crystal & symmetry & system & theory & remark & volume [Å³ per atom] \\
\hline
WSiC2 & P63mc & - & GGA-PBEsol & - & 11.6 \\
CoZnOSe & P3m1, trigonal & - & SevenNet-l3i5 (machine-learned potential) & - & 16.9 \\
Ni3Sn2BiSb & Pm, monoclinic & (2+2) SL & PET-OMat-S (machine-learned potential) & - & 19.1 \\
Cd3ZnTeSSe2 & Pm, monoclinic & (3+3) SL & PET-OMAD-S+D3(BJ) (machine-learned potential) & - & 26.2 \\
NaAgCl2 & P4/mmm & 1 + 1 superlattice & r²SCAN & - & 21.4 \\
FeCo2CSn & P4/mmm, tetragonal & - & DFT-LDA & doubtful & 10.5 \\
IrPt & R-3m, rhombohedral & (1+1) SL & r²SCAN & - & 14.8 \\
Cd2SeTe & P3m1 & - & MS2 & - & 31.6 \\